Task: estimate the r²SCAN result for SrZnAl in Cmce.
Answer: unscreened intraband plasma energy 4.10 eV, lowest unscreened intraband plasma energy over electric-field directions 3.68 eV, energy of the lowest plasmon mode 2.53 eV, width of the transparency window above the plasmon 0.00 eV, plasmonic figure of merit −ε′/ε″ at 633 nm 1.7 and fraction of incident sunlight absorbed by an opaque specimen 35 %

Q: What does r²SCAN+rVV10 give for BaAuSb$_2$ in No. 63?
A: The unscreened intraband plasma energy is 4.76 eV, the lowest unscreened intraband plasma energy over electric-field directions is 1.58 eV, the energy of the lowest plasmon mode is 10.86 eV, the fraction of incident sunlight absorbed by an opaque specimen is 47 %, the VLT (10 nm film) is 36 % and the width of the hyperbolic region is 0.82 eV.

Q: What does r²SCAN give for ZrZn$_2$Ga$_3$ in No. 65?
A: The unscreened intraband plasma energy is 4.99 eV, the lowest unscreened intraband plasma energy over electric-field directions is 4.50 eV, the energy of the lowest plasmon mode is 14.88 eV, the fraction of incident sunlight absorbed by an opaque specimen is 37 %, the VLT (10 nm film) is 10 % and the width of the hyperbolic region is 0.00 eV.

Task: estimate the r²SCAN result for LaPd$_2$In$_2$ in No. 139.
Answer: unscreened intraband plasma energy 5.43 eV, lowest unscreened intraband plasma energy over electric-field directions 3.83 eV, energy of the lowest plasmon mode 11.23 eV, plasmonic figure of merit −ε′/ε″ at 633 nm 0.70, fraction of incident sunlight absorbed by an opaque specimen 35 % and VLT (10 nm film) 42 %

Task: estimate the r²SCAN result for Y$_2$RhGeSi in No. 12.
Answer: unscreened intraband plasma energy 2.82 eV, lowest unscreened intraband plasma energy over electric-field directions 2.38 eV, energy of the lowest plasmon mode 15.65 eV, fraction of incident sunlight absorbed by an opaque specimen 51 %, VLT (10 nm film) 32 % and width of the hyperbolic region 0.00 eV

Q: What does r²SCAN give for CuAu$_6$Sb in No. 123?
A: The unscreened intraband plasma energy is 6.00 eV, the plasmonic figure of merit −ε′/ε″ at 633 nm is 0.99, the fraction of incident sunlight absorbed by an opaque specimen is 27 %, the VLT (10 nm film) is 31 %, the width of the hyperbolic region is 0.00 eV and the interband ε$_2$ averaged over 800–2500 nm is 57.

Task: estimate the r²SCAN+rVV10 result for Sr2Rh3AuBi4 in P-4m2.
Answer: unscreened intraband plasma energy 3.86 eV, lowest unscreened intraband plasma energy over electric-field directions 2.14 eV, energy of the lowest plasmon mode 11.71 eV, plasmonic figure of merit −ε′/ε″ at 633 nm 0.32, fraction of incident sunlight absorbed by an opaque specimen 43 % and VLT (10 nm film) 42 %

Task: estimate the r²SCAN result for Pt$_4$CuZn$_5$ in No. 123.
Answer: unscreened intraband plasma energy 6.81 eV, lowest unscreened intraband plasma energy over electric-field directions 6.34 eV, plasmonic figure of merit −ε′/ε″ at 633 nm 0.71, fraction of incident sunlight absorbed by an opaque specimen 31 %, VLT (10 nm film) 33 % and width of the hyperbolic region 0.00 eV

Task: estimate the r²SCAN result for Ca$_8$Mg$_2$Pt in No. 12.
Answer: unscreened intraband plasma energy 3.01 eV, lowest unscreened intraband plasma energy over electric-field directions 2.93 eV, energy of the lowest plasmon mode 9.40 eV, plasmonic figure of merit −ε′/ε″ at 633 nm 1.4, fraction of incident sunlight absorbed by an opaque specimen 30 % and VLT (10 nm film) 57 %

Q: What does r²SCAN give for MgAg$_4$Zn$_2$ in No. 139?
A: The unscreened intraband plasma energy is 7.59 eV, the lowest unscreened intraband plasma energy over electric-field directions is 7.50 eV, the energy of the lowest plasmon mode is 7.95 eV, the plasmonic figure of merit −ε′/ε″ at 633 nm is 1.5, the fraction of incident sunlight absorbed by an opaque specimen is 17 % and the VLT (10 nm film) is 24 %.

Q: What does r²SCAN give for BaNiCuGa in No. 160?
A: The unscreened intraband plasma energy is 4.78 eV, the lowest unscreened intraband plasma energy over electric-field directions is 2.42 eV, the energy of the lowest plasmon mode is 10.34 eV, the plasmonic figure of merit −ε′/ε″ at 633 nm is 0.29, the fraction of incident sunlight absorbed by an opaque specimen is 42 % and the VLT (10 nm film) is 38 %.

Task: estimate the r²SCAN result for BaNi3Si2 in C2/m.
Answer: unscreened intraband plasma energy 3.07 eV, lowest unscreened intraband plasma energy over electric-field directions 1.96 eV, energy of the lowest plasmon mode 12.51 eV, plasmonic figure of merit −ε′/ε″ at 633 nm 0.40, fraction of incident sunlight absorbed by an opaque specimen 42 % and VLT (10 nm film) 39 %

Task: estimate the r²SCAN result for Ta$_2$Mo$_3$ in No. 123.
Answer: unscreened intraband plasma energy 7.36 eV, lowest unscreened intraband plasma energy over electric-field directions 6.96 eV, energy of the lowest plasmon mode 11.47 eV, plasmonic figure of merit −ε′/ε″ at 633 nm 0.14, fraction of incident sunlight absorbed by an opaque specimen 34 % and VLT (10 nm film) 21 %

Q: What does r²SCAN give for CsOsRhP$_2$ in No. 119?
A: The unscreened intraband plasma energy is 2.62 eV, the lowest unscreened intraband plasma energy over electric-field directions is 0.76 eV, the energy of the lowest plasmon mode is 0.80 eV, the width of the transparency window above the plasmon is 0.00 eV, the fraction of incident sunlight absorbed by an opaque specimen is 63 % and the VLT (10 nm film) is 33 %.

Task: estimate the r²SCAN result for AgAl in No. 59.
Answer: unscreened intraband plasma energy 6.72 eV, lowest unscreened intraband plasma energy over electric-field directions 6.02 eV, energy of the lowest plasmon mode 13.52 eV, plasmonic figure of merit −ε′/ε″ at 633 nm 0.64, fraction of incident sunlight absorbed by an opaque specimen 27 % and VLT (10 nm film) 16 %

Q: What does r²SCAN give for CrAl3 in Pm-3m?
A: The unscreened intraband plasma energy is 5.50 eV, the energy of the lowest plasmon mode is 17.03 eV, the fraction of incident sunlight absorbed by an opaque specimen is 39 %, the VLT (10 nm film) is 15 % and the interband ε$_2$ averaged over 800–2500 nm is 30.

Task: estimate the r²SCAN result for Ni$_5$Ga$_2$Al in No. 139.
Answer: unscreened intraband plasma energy 4.68 eV, lowest unscreened intraband plasma energy over electric-field directions 4.10 eV, energy of the lowest plasmon mode 17.95 eV, plasmonic figure of merit −ε′/ε″ at 633 nm 0.50, fraction of incident sunlight absorbed by an opaque specimen 39 % and VLT (10 nm film) 33 %

Q: What does r²SCAN give for TiNb$_2$AlB$_8$ in No. 191?
A: The unscreened intraband plasma energy is 5.18 eV, the lowest unscreened intraband plasma energy over electric-field directions is 4.86 eV, the plasmonic figure of merit −ε′/ε″ at 633 nm is 0.07, the fraction of incident sunlight absorbed by an opaque specimen is 41 %, the VLT (10 nm film) is 23 % and the width of the hyperbolic region is 0.00 eV.

Task: estimate the r²SCAN result for Mg$_2$Pt$_6$B in No. 123.
Answer: unscreened intraband plasma energy 3.72 eV, lowest unscreened intraband plasma energy over electric-field directions 3.49 eV, plasmonic figure of merit −ε′/ε″ at 633 nm 0.44, fraction of incident sunlight absorbed by an opaque specimen 36 %, VLT (10 nm film) 16 % and interband ε$_2$ averaged over 800–2500 nm 34

Task: estimate the r²SCAN result for PdBiAs2 in C2/m.
Answer: unscreened intraband plasma energy 6.01 eV, lowest unscreened intraband plasma energy over electric-field directions 4.95 eV, energy of the lowest plasmon mode 17.15 eV, plasmonic figure of merit −ε′/ε″ at 633 nm 0.14, fraction of incident sunlight absorbed by an opaque specimen 37 % and VLT (10 nm film) 21 %

Task: estimate the r²SCAN result for Ba$_2$PtAu in No. 225.
Answer: unscreened intraband plasma energy 4.72 eV, energy of the lowest plasmon mode 9.00 eV, interband threshold energy E$_{ib}$ 0.85 eV, fraction of incident sunlight absorbed by an opaque specimen 55 %, VLT (10 nm film) 32 % and interband ε$_2$ averaged over 800–2500 nm 2.2

Q: What does r²SCAN give for Y$_2$FeAgC in No. 123?
A: The unscreened intraband plasma energy is 2.85 eV, the energy of the lowest plasmon mode is 13.63 eV, the fraction of incident sunlight absorbed by an opaque specimen is 50 %, the VLT (10 nm film) is 30 %, the width of the hyperbolic region is 0.00 eV and the interband ε$_2$ averaged over 800–2500 nm is 22.

Q: What does r²SCAN give for Ti$_3$Ir$_4$Al in No. 51?
A: The unscreened intraband plasma energy is 3.63 eV, the lowest unscreened intraband plasma energy over electric-field directions is 2.24 eV, the energy of the lowest plasmon mode is 17.85 eV, the fraction of incident sunlight absorbed by an opaque specimen is 44 %, the VLT (10 nm film) is 17 % and the width of the hyperbolic region is 0.00 eV.

Task: estimate the r²SCAN+rVV10 result for LaYGeS in No. 160.
Answer: unscreened intraband plasma energy 1.99 eV, lowest unscreened intraband plasma energy over electric-field directions 1.72 eV, energy of the lowest plasmon mode 13.15 eV, fraction of incident sunlight absorbed by an opaque specimen 62 %, VLT (10 nm film) 46 % and width of the hyperbolic region 0.00 eV